- Mg on Ga's site near the interface of amorphous Al2O3 on β-Ga2O3(-201), 2.2 Å on the β-Ga2O3 side of interface 1: HISS (remark: one site in one model; the same calculation in HSE06 missed its lab check) ε(0/-1) above the β-Ga2O3 valence band maximum 1.52 eV
- near-interface V_O–N defect in the a-SiO2/β-Ga2O3(-201) stack, 1.0 Å on the β-Ga2O3 side of interface 1: HSE (remark: one site in one model; a metastable level; the passivant doesn't stay bonded at the defect; the defect moves or rebonds away from this site; includes a wider rearrangement of the stack; this method missed its lab check) ε(+4/+3) above the β-Ga2O3 valence band maximum 2.12 eV